Simulation summary

| crystal | system | functional | remark | γ [J/m2] |
|---|---|---|---|---|
| the (10-10) surface of hexagonal (P-3m1) La2O3 | with water at a chemical potential of -1.5 eV from a free molecule's energy at 0 K, lowest termination found | r2SCAN+rVV10 | this method missed its lab check | 1.09 |